Within TASK on r2SCAN geometries, MgZnO₂ (Pmc21) with 6.25% of the Mg sites occupied by Nb (1.3×10²¹ cm⁻³) (neutral dopants arranged periodically in an ordered alloy, fixed undoped r2SCAN cell, without spin-orbit interaction) (remark: not checked against measurements) is found to have a projection of the CBM state onto Nb of 2.7 % and a minority-spin CBM minus majority-spin CBM of 0.099 eV.